DFT results

We ran PBEsol on r²SCAN geometries on bismuth impurity atoms dissolved in rhodium aluminide (No. 221) (element-rich limits at μ<sub>i</sub> = μ<sub>i</sub>(pure element) or where a vacancy formation energy reaches zero, other compounds neglected) (remark: the same calculation in r2SCAN missed its lab check; may not be converged with the cell's size; this route is in doubt) and found that its equilibrium E<sub>a</sub> for Rh-vacancy-assisted diffusion from the ground-state site, Rh-rich is 8.54 eV and its equilibrium activation energy Q for diffusion via Rh vacancies in the Al-rich limit, measured from its lowest-energy site is 2.98 eV.